First-principles data

Q: What does r2SCAN+rVV10 give for Ama2 Sr2GeSe4(100) on Pnma GdAlO3(001)?
A: The separation work is 0.722 J/m2, the shortest nearest-neighbor distance across the interface is 2.45 Å and the interface dipole potential is -0.850 eV.

Task: estimate the r2SCAN+rVV10 result for tetragonal ZnF2(100)/orthorhombic InI(010).
Answer: separation work 0.208 J/m2, shortest nearest-neighbor distance across the interface 2.76 Å and interface dipole potential 0.137 eV

Q: What does r2SCAN+rVV10 give for tetragonal InGaSb2(001) [zincblende (100)]/h-YInO3(10-10)?
A: The separation work is 1.21 J/m2, the shortest nearest-neighbor distance across the interface is 1.85 Å and the interface dipole potential is 1.02 eV.

Q: What does r2SCAN+rVV10 give for hexagonal InGaO3(0001)/β-K2SO4(100)?
A: The separation work is 0.581 J/m2, the shortest nearest-neighbor distance across the interface is 1.95 Å and the interface dipole potential is 1.55 eV.

Task: estimate the r2SCAN+rVV10 result for Fd-3m Ge(100) on R-3m LaCuO2(01-12).
Answer: separation work 0.983 J/m2, shortest nearest-neighbor distance across the interface 1.90 Å and interface dipole potential 1.83 eV

Q: What does r2SCAN+rVV10 give for Pm-3m FeCo(110) on P21/c Pb2O3(100) (remark: this method failed a lab check: work of separation)?
A: The separation work is 2.58 J/m2.

Q: What does r2SCAN+rVV10 give for rhombohedral KTbS2(10-14)/cubic InP(110)?
A: The separation work is 0.651 J/m2, the shortest nearest-neighbor distance across the interface is 2.61 Å and the interface dipole potential is -1.47 eV.

Q: What does r2SCAN+rVV10 give for trigonal Ta2C(01-11)/hexagonal K3As(0001) (remark: this method failed a lab check: work of separation)?
A: The separation work is 1.05 J/m2.

Task: estimate the r2SCAN+rVV10 result for TiSi2(111) (Fddd)/cubic BaO(100) (remark: this method failed a lab check: work of separation).
Answer: separation work 1.09 J/m2

Task: estimate the r2SCAN+rVV10 result for F-43m BeTe(110) on P63mc CdS(11-20).
Answer: separation work 0.541 J/m2, shortest nearest-neighbor distance across the interface 2.02 Å and interface dipole potential 0.0464 eV

Q: What does r2SCAN+rVV10 give for cubic TaIr3(111)/trigonal TiTe2(0001), coincidence cell 2?
A: The separation work is 1.75 J/m2, the shortest nearest-neighbor distance across the interface is 2.61 Å and the contact potential difference Φ(TaIr3) − Φ(TiTe2) is 0.285 eV.

Q: What does r2SCAN+rVV10 give for tetragonal InGaSb2(112) [zincblende (110)]/orthorhombic Na2PtO2(001)?
A: The separation work is 0.477 J/m2, the shortest nearest-neighbor distance across the interface is 2.30 Å and the interface dipole potential is 1.57 eV.

Q: What does r2SCAN+rVV10 give for tetragonal MgF2(110)/tetragonal SnO2(100)?
A: The separation work is 0.767 J/m2, the shortest nearest-neighbor distance across the interface is 1.96 Å and the interface dipole potential is -0.0607 eV.

Q: What does r2SCAN+rVV10 give for trigonal Ge2Sb2Te5(0001)/rhombohedral Sb2Te3(0001), coincidence cell 2?
A: The separation work is 0.253 J/m2, the shortest nearest-neighbor distance across the interface is 3.67 Å and the interface dipole potential is 0.00721 eV.

Q: What does r2SCAN+rVV10 give for rock-salt NiO(100)/half-Heusler LiAlGe(110)?
A: The separation work is 0.989 J/m2, the shortest nearest-neighbor distance across the interface is 1.91 Å and the interface dipole potential is 0.0659 eV.

Q: What does r2SCAN+rVV10 give for η′-Cu6Sn5(001)/tetragonal ZrO2(100) (remark: this method failed a lab check: work of separation)?
A: The separation work is 1.12 J/m2.